When the (001) surface of HgPb2Br4 in C2/m (14.4 Å film) is calculated with PET-MAD-S 1.6 (machine-learned potential), the γ_surf is 0.13 J/m^2.

When the RuCoAl (001) surface in No. 63 (6.4 Å thick film) is calculated with GGA-PBEsol, the γ_surf is 2.08 J/m^2.

We ran GGA-PBEsol on the InAl4As4Sb (11-20) surface in No. 160 (6.2 Å thick film) and found that its calculated band gap is 0.18 eV.

We ran GGA-PBEsol on Y substituting for Mg in MgMoN2 in P63/mmc (1 in 8) (remark: doubtful: the moment doesn't fit the electron count, so bands are partly filled on this k-mesh) and found that its net spin magnetic moment per cell is 0.655 Bohr magnetons and its highest spin moment of any atom is 0.066 Bohr magnetons.

We ran HISS on the B2PAs (110) surface in No. 122 (8.2 Å thick film) and found that its conduction band minimum below the vacuum level is 4.58 eV.

We ran MGGAC on a molybdenum-on-iron substitution in rhombohedral bismuth ferrite in No. 161 (site fraction 1/6) and found that its net spin magnetic moment per cell is 2 Bohr magnetons and its highest spin moment of any atom is 4.069 Bohr magnetons.

When MnNi3 in No. 139 is calculated with GGA-PBEsol, the average DOS within approximately ±0.2 eV of the Fermi level is 1.318 states/eV per atom, the spin polarization near the Fermi level is 11.72 % and the highest spin moment of any atom is 2.957 Bohr magnetons. When MnNi3 (Pm-3m) is measured, the ordered moment is 3.18 μB (for Mn, ordered alloy, average Mn moment).

When Co4Pd in R-3m is calculated with r²SCAN, the K_0 is 201 GPa.